Simulation summary

## ordered TiSSe$_{0.5}$Te$_{0.5}$ in P3m1
RPA@r2SCAN results
formation enthalpy: -1.23 eV per atom

## monoclinic HfZrTiS₂Se₄ in Cm, monoclinic
rVV10 results
formation enthalpy: -1.35 eV per atom

## BaTiV$_{2}$O$_{8}$ in P$\bar{3}$m1
PBEsol results
formation enthalpy: -2.83 eV per atom

## TiTaAlC in P$\bar{6}$m2
r2SCAN results
formation enthalpy: -0.77 eV per atom

## FeRuGa$_{6}$ in Pmn2$_{1}$
LDA results
remark: doubtful: it includes the strain energy of another functional's geometry
formation enthalpy: -0.35 eV per atom

## Nb$_{4}$CuGa in I422
SevenNet-0 (machine-learned potential) results
formation enthalpy: -0.12 eV per atom

## Na$_{2}$CdPbO$_{4}$ in I$\bar{4}$2m
HSE06 results
formation enthalpy: -1.14 eV per atom

## BaCaAg4Sn4 in Cmmm
vdW-DF2 results
formation enthalpy: -0.28 eV per atom

## ordered Hf$_{0.5}$Ti$_{0.5}$Pd$_{3}$Zn$_{2}$ in I4/mmm
vdW-DF-C09 results
remark: doubtful: it includes the strain energy of another functional's geometry
formation enthalpy: -0.58 eV per atom

## Ga$_{6}$Sb$_{3}$Se$_{2}$S in C2/m
HSE06 results
formation enthalpy: -0.13 eV per atom

## MoPdNi$_{2}$Ge$_{2}$ in P4mm
HSE06 results
formation enthalpy: -0.28 eV per atom

## Ti2Zr3S4Se6 in P3m1
r2SCAN+rVV10 results
formation enthalpy: -1.55 eV per atom

## HfZrRu2Sn2 in P-4m2
PBEsol results
formation enthalpy: -0.32 eV per atom

## TlGaCl$_{2}$F$_{4}$ in C2/m
BLYP results
formation enthalpy: -1.74 eV per atom

## TiMoN in P4/mmm
PBEsol results
formation enthalpy: -1.02 eV per atom

## rocksalt-derived Mg$_{2}$NbN$_{3}$ in C2/m
r2SCAN+D3(BJ)-ATM results
formation enthalpy: -1.27 eV per atom